{"compound": "gaseous PbH2", "system": "name: lead dihydride", "method": "r2SCAN-D4//ωB97X-D3(BJ)", "remark": "not checked against measurements", "ionisation energy (vertical) [eV]": 8.92, "IE_ad (cation made up of loosely associated fragments) [eV]": 6.78, "VEA [eV]": 1.11, "EA (adiabatic) [eV]": 1.16, "vertical electron detachment energy of the anion [eV]": 1.14}
{"compound": "gaseous Rh(EtCp)(CO)", "system": "name: carbonyl(ethylcyclopentadienyl)rhodium", "method": "r2SCAN-D4//ωB97X-D3(BJ)", "remark": "not checked against measurements; a ground state's spin is unsure", "ionisation energy (vertical) [eV]": 6.68, "AIE [eV]": 6.59, "VEA [eV]": 1.21, "EA (adiabatic) [eV]": 1.58}
{"compound": "gaseous FeCl(CO)", "system": "name: carbonylchloroiron", "method": "ωB97M-V//ωB97X-D3(BJ)", "remark": "not checked against measurements", "ionisation energy (vertical) [eV]": 8.79, "AIE [eV]": 8.01}
{"compound": "gaseous SnMe(OH)", "system": "name: hydroxo(methyl)tin", "method": "B2GP-PLYP-D3(BJ)//ωB97X-D3(BJ)", "remark": "not checked against measurements", "ionisation energy (vertical) [eV]": 8.47, "AIE [eV]": 8.21, "VEA [eV]": 0.42, "EA (adiabatic) [eV]": 0.57, "vertical electron detachment energy of the anion [eV]": 0.64}
{"compound": "gaseous Al(SiCl3)Cl2", "system": "name: dichloro(trichlorosilyl)aluminium", "method": "B2GP-PLYP-D3(BJ)//ωB97X-D3(BJ)", "remark": "not checked against measurements", "ionisation energy (vertical) [eV]": 10.39, "adiabatic ionization energy (rearranged cation) [eV]": 9.15, "VEA [eV]": 0.74, "EA (adiabatic) [eV]": 1.79, "vertical electron detachment energy of the anion [eV]": 2.87}
{"compound": "gaseous Y(SH)3", "system": "name: tris(sulfanyl)yttrium", "method": "r2SCAN-D4//ωB97X-D3(BJ)", "remark": "not checked against measurements", "ionisation energy (vertical) [eV]": 8.96, "AIE [eV]": 8.52, "VEA [eV]": 1.16, "EA (adiabatic) [eV]": 1.40, "vertical electron detachment energy of the anion [eV]": 1.73}
{"compound": "gaseous GeH2(tBu)", "system": "name: (tert-butyl)dihydridogermanium", "method": "B2GP-PLYP-D3(BJ)//ωB97X-D3(BJ)", "remark": "not checked against measurements", "ionisation energy (vertical) [eV]": 7.75, "AIE [eV]": 6.96, "VEA [eV]": 0.85, "EA (adiabatic) [eV]": 1.50, "vertical electron detachment energy of the anion [eV]": 2.00}
{"compound": "gaseous Sn(OH)4", "system": "name: tetrahydroxotin", "method": "ωB97M-V//ωB97X-D3(BJ)", "remark": "not checked against measurements", "ionisation energy (vertical) [eV]": 11.70, "AIE [eV]": 10.65, "VEA [eV]": 0.14, "EA (adiabatic) [eV]": 1.05, "vertical electron detachment energy of the anion [eV]": 2.77}
{"compound": "gaseous AsMe2(NHMe)", "system": "name: dimethyl(methylamino)arsine", "method": "CCSD(T)//ωB97X-D3(BJ)", "remark": "not checked against measurements", "ionisation energy (vertical) [eV]": 8.70, "AIE [eV]": 7.63}
{"compound": "gaseous TiCp(OMe)3", "system": "name: (cyclopentadienyl)trimethoxotitanium", "method": "PBE0-D3(BJ)//ωB97X-D3(BJ)", "remark": "not checked against measurements", "ionisation energy (vertical) [eV]": 8.37, "AIE [eV]": 7.84, "EA (adiabatic) [eV]": 0.49, "vertical electron detachment energy of the anion [eV]": 1.14}
{"compound": "gaseous SiMeBr3", "system": "name: tribromo(methyl)silane", "method": "B2GP-PLYP-D3(BJ)//ωB97X-D3(BJ)", "remark": "not checked against measurements", "ionisation energy (vertical) [eV]": 10.38, "AIE [eV]": 10.01, "EA (adiabatic) [eV]": 0.72, "vertical electron detachment energy of the anion [eV]": 2.51}
{"compound": "gaseous C2F3Br", "system": "name: bromotrifluoroethylene", "method": "CCSD(T)//ωB97X-D3(BJ)", "ionisation energy (vertical) [eV]": 10.04, "AIE [eV]": 9.64}
{"compound": "gaseous BCl2(SMe)", "system": "name: dichloro(methanethiolato)borane", "method": "r2SCAN-D4//ωB97X-D3(BJ)", "remark": "not checked against measurements", "ionisation energy (vertical) [eV]": 9.69, "AIE [eV]": 9.37, "EA (adiabatic) [eV]": 0.30, "vertical electron detachment energy of the anion [eV]": 1.75}
{"compound": "gaseous SiF3O", "system": "name: trifluorosiloxy radical", "method": "ωB97M-V//ωB97X-D3(BJ)", "remark": "not checked against measurements", "ionisation energy (vertical) [eV]": 13.66, "VEA [eV]": 3.63, "EA (adiabatic) [eV]": 4.40, "vertical electron detachment energy of the anion [eV]": 5.14}
{"compound": "gaseous SnMeI2", "system": "name: diiodo(methyl)tin", "method": "ωB97M-V//ωB97X-D3(BJ)", "remark": "not checked against measurements", "ionisation energy (vertical) [eV]": 8.03, "AIE [eV]": 7.29, "EA (adiabatic) [eV]": 3.24}
{"compound": "gaseous GeMe(OH)2", "system": "name: dihydroxo(methyl)germanium", "method": "PBE0-D3(BJ)//ωB97X-D3(BJ)", "remark": "not checked against measurements", "ionisation energy (vertical) [eV]": 8.09, "AIE [eV]": 6.94, "VEA [eV]": 1.00, "EA (adiabatic) [eV]": 1.73, "vertical electron detachment energy of the anion [eV]": 2.37}
{"compound": "gaseous HfCl(NH2)2", "system": "name: diamidochlorohafnium", "method": "B2GP-PLYP-D3(BJ)//ωB97X-D3(BJ)", "remark": "not checked against measurements", "ionisation energy (vertical) [eV]": 6.58, "AIE [eV]": 6.42, "VEA [eV]": 0.50, "EA (adiabatic) [eV]": 0.64, "vertical electron detachment energy of the anion [eV]": 0.73}
{"compound": "gaseous Rh(EtCp)(CO)2", "system": "name: dicarbonyl(ethylcyclopentadienyl)rhodium", "method": "r2SCAN-D4//ωB97X-D3(BJ)", "remark": "not checked against measurements", "ionisation energy (vertical) [eV]": 7.42, "AIE [eV]": 7.22, "EA (adiabatic) [eV]": 0.74, "vertical electron detachment energy of the anion [eV]": 1.38}
{"compound": "gaseous SbI3", "system": "name: antimony triiodide", "method": "PBE0-D3(BJ)//ωB97X-D3(BJ)", "remark": "not checked against measurements", "ionisation energy (vertical) [eV]": 8.82, "adiabatic ionization energy (rearranged cation) [eV]": 8.80, "EA (adiabatic) [eV]": 2.27}
{"compound": "gaseous CH2Cl2", "system": "name: dichloromethane", "method": "PBE0-D3(BJ)//ωB97X-D3(BJ)", "ionisation energy (vertical) [eV]": 11.07, "AIE [eV]": 10.82}
{"compound": "gaseous WCl5(NHMe)", "system": "name: pentachloro(methylamido)tungsten", "method": "B2GP-PLYP-D3(BJ)//ωB97X-D3(BJ)", "remark": "not checked against measurements", "ionisation energy (vertical) [eV]": 9.94, "VEA [eV]": 3.22, "EA (adiabatic) [eV]": 3.50, "vertical electron detachment energy of the anion [eV]": 3.62}
{"compound": "gaseous Sc(SiMe3)Cl2", "system": "name: dichloro(trimethylsilyl)scandium", "method": "PBE0-D3(BJ)//ωB97X-D3(BJ)", "remark": "not checked against measurements", "ionisation energy (vertical) [eV]": 8.00, "adiabatic ionization energy (rearranged cation) [eV]": 7.06, "VEA [eV]": 1.38, "EA (adiabatic) [eV]": 1.67, "vertical electron detachment energy of the anion [eV]": 1.95}
{"compound": "gaseous LuH", "system": "name: lutetium monohydride", "method": "CCSD(T)//ωB97X-D3(BJ)", "remark": "not checked against measurements", "ionisation energy (vertical) [eV]": 6.73, "AIE [eV]": 6.73}
{"compound": "gaseous BBr3(py)", "system": "name: tribromo(pyridine)boron", "method": "B2GP-PLYP-D3(BJ)//ωB97X-D3(BJ)", "remark": "not checked against measurements", "ionisation energy (vertical) [eV]": 9.09, "AIE [eV]": 8.66, "VEA [eV]": 0.94, "EA (adiabatic) [eV]": 1.37, "vertical electron detachment energy of the anion [eV]": 1.58}